DFT results

| crystal | system | functional | Q$_{Bader}$(W), q = +2 [e] | Q$_{Bader}$(W), q = -1 [e] | Q$_{Bader}$(W), q = -2 [e] |
|---|---|---|---|---|---|
| sphalerite ZnTe | tungsten-for-zinc substitution (W$_{Zn}$) | r²SCAN+rVV10 | 0.94 | 0.50 | 0.35 |